First-principles data

crystal, space group, system, measured, method, remark, result
"polar orthorhombic (Pca21) Hf0.5Zr0.5O2 with La on 6.25% of the cation sites, Ge on 3.12% of the cation sites and compensating vacancies on 1.56% of the O sites", -, "stress-free, one quasi-random Zr15Hf14La2GeO63 cell", -, HSE06, not checked against measurements, lattice constant a 5.295 Å; lattice constant b 5.092 Å; lattice constant c 5.121 Å
wurtzite-type Al0.67Sc0.33N with zinc substituted on 2.08% and hafnium on 2.08% of the cation sites, -, "zero external stress, random alloy modelled by one Al30Sc16HfZnN48 SQS", -, HSE06, not checked against measurements, lattice constant a 3.279 Å; lattice constant c 4.997 Å
layered hexagonal (held flat) AlN with In on 16.7% of the cation sites, -, "clamped to the wurtzite phase's (0001) plane at +1% biaxial strain, one quasi-random Al40In8N48 cell", -, r2SCAN+rVV10, not checked against measurements, lattice constant a 3.204 Å; lattice constant c 4.584 Å
rock-salt SrO, -, "stress-free, space group Fm-3m, pseudocubic axes a ≤ b ≤ c", -, PBEsol, -, lattice constant a 5.125 Å; lattice constant b 5.125 Å; lattice constant c 5.125 Å; volume per formula unit 33.66 Å³
rutile-type TiO2 with 1 Al and 1 Sb substituted on the Ti sublattice per 8-formula-unit cell, -, "stress-free orthorhombic cell (Imm2), most stable ordering examined, axes of the rutile prototype with a ≤ b", -, LDA, not checked against measurements, lattice constant a 4.547 Å; lattice constant b 4.547 Å; lattice constant c 2.935 Å; volume per formula unit 30.34 Å³; largest deviation of a cell angle from 90° 0.1 degrees
"polar orthorhombic (Pca2_1) HfO2, Al on 3.12% of cation sites, Gd on 3.12% of cation sites, compensating O vacancies on 1.56% of O sites", -, "zero external stress, random alloy modelled by one Hf30AlGdO63 SQS", -, r2SCAN+rVV10, not checked against measurements, lattice constant a 5.240 Å; lattice constant b 5.029 Å; lattice constant c 5.064 Å
rock salt AlN with Mg on 16.7% of the cation sites and Hf on 16.7% of the cation sites, -, "stress-free, one quasi-random Al32Mg8Hf8N48 cell", -, PBEsol, not checked against measurements, lattice constant a 4.200 Å
rutile TiO2 codoped with 2 Al_Ti and 2 F_O per 8 f.u., -, "most stable of the configurations tested, unstressed, monoclinic Cm, axes as in ideal rutile with a ≤ b", -, LDA, not checked against measurements, lattice constant a 4.532 Å; lattice constant b 4.532 Å; lattice constant c 2.894 Å; volume per formula unit 29.70 Å³; largest deviation of a cell angle from 90° 1.6 degrees
wurtzite AlN with 41.7% Y on the cation sublattice, -, "zero external stress, random alloy modelled by one Al28Y20N48 SQS", -, r²SCAN, not checked against measurements, lattice constant a 3.419 Å; lattice constant c 5.220 Å
"ZrO2:Mg (Pca2₁, 3.12% cation-site substitution, 1.56% of O sites vacant for charge balance)", -, "(001) film, biaxial strain ε = +2%, one quasi-random cation arrangement in a Zr31MgO63 cell", -, LDA, not checked against measurements, lattice constant a 5.307 Å; lattice constant b 5.115 Å; lattice constant c 4.977 Å
polar orthorhombic (Pca21) Hf0.5Zr0.5O2 with Sn on 6.25% of the cation sites and uncompensated vacancies on 3.12% of the O sites, -, "stress-free, one quasi-random Hf15Zr15Sn2O62 cell", -, r2SCAN+rVV10, not checked against measurements, lattice constant a 5.272 Å; lattice constant b 5.023 Å; lattice constant c 5.081 Å
Ruddlesden-Popper phase Sr3Ti2O7, -, "SG I4/mmm, stress = 0, ideal RP axes a ≤ b", -, PBEsol, -, lattice constant a 3.886 Å; lattice constant b 3.886 Å; lattice constant c 20.222 Å; volume per formula unit 152.72 Å³
Ta5Sb4, #87, -, "a = 10.248, c = 3.546 Å (Ti5Te4 type)", r²SCAN, -, lattice constant a 10.306 Å; lattice constant c 3.573 Å
DyAlO3 perovskite, -, "Pnma, stress-free, axes a_pc ≤ b_pc ≤ c_pc", -, LDA, this method missed its lab check, lattice constant a 3.649 Å; lattice constant b 3.675 Å; lattice constant c 3.675 Å; volume per formula unit 49.27 Å³
"ZrO2:Ca (Pca2₁, 3.12% cation-site substitution, 1.56% of O sites vacant for charge balance)", -, "(001) film, biaxial strain ε = +1%, one quasi-random cation arrangement in a Zr31CaO63 cell", -, r²SCAN, not checked against measurements, lattice constant a 5.341 Å; lattice constant b 5.127 Å; lattice constant c 5.087 Å
wurtzite-type AlN with zinc substituted on 8.33% and silicon on 8.33% of the cation sites, -, "(0001) film, biaxial strain ε = +2%, one quasi-random cation arrangement in an Al40Zn4Si4N48 cell", -, PBEsol, not checked against measurements, lattice constant a 3.171 Å; lattice constant c 4.933 Å
Cu3Sn, #194, -, -, r²SCAN, -, lattice constant a 5.517 Å; lattice constant c 4.263 Å
wurtzite AlN with 16.7% Y on the cation sublattice, -, "(0001) film, biaxial strain ε = -3%, one quasi-random cation arrangement in an Al40Y8N48 cell", -, r²SCAN, not checked against measurements, lattice constant a 3.131 Å; lattice constant c 5.202 Å
orthorhombic Pca2_1 HfO2:Sc (6.25% of cation sites) with compensating vacancies on 1.56% and additional uncompensated vacancies on 1.56% of the O sites, -, "zero external stress, random alloy modelled by one Hf30Sc2O62 SQS", -, r2SCAN+rVV10, not checked against measurements, lattice constant a 5.220 Å; lattice constant b 5.013 Å; lattice constant c 5.048 Å
"Zn/Hf co-substituted GaN in the layered hexagonal phase, kept flat, with cation-site fractions of 16.7% and 16.7%, respectively", -, "zero external stress, random alloy modelled by one Ga32Zn8Hf8N48 SQS", -, PBEsol, not checked against measurements, lattice constant a 3.394 Å; lattice constant c 4.684 Å
polar orthorhombic (Pca21) Hf0.5Zr0.5O2 with In on 6.25% of the cation sites and Ta on 6.25% of the cation sites, -, "stress-free, one quasi-random Hf14Zr14In2Ta2O64 cell", -, LDA, not checked against measurements, lattice constant a 5.198 Å; lattice constant b 4.992 Å; lattice constant c 5.015 Å
wurtzite Al0.83Sc0.17N with 8.33% In on the cation sublattice, -, "zero external stress, random alloy modelled by one Al36Sc8In4N48 SQS", -, r2SCAN+rVV10, not checked against measurements, lattice constant a 3.212 Å; lattice constant c 5.069 Å
zinc blende GaN with Gd on 25% of the cation sites, -, "stress-free, one quasi-random Ga36Gd12N48 cell", -, PBEsol, not checked against measurements, lattice constant a 4.692 Å
layered hexagonal (held flat) GaN with Sc on 8.33% of the cation sites, -, "clamped to the wurtzite phase's (0001) plane at -1% biaxial strain, one quasi-random Ga44Sc4N48 cell", -, r2SCAN+rVV10, not checked against measurements, lattice constant a 3.173 Å; lattice constant c 5.151 Å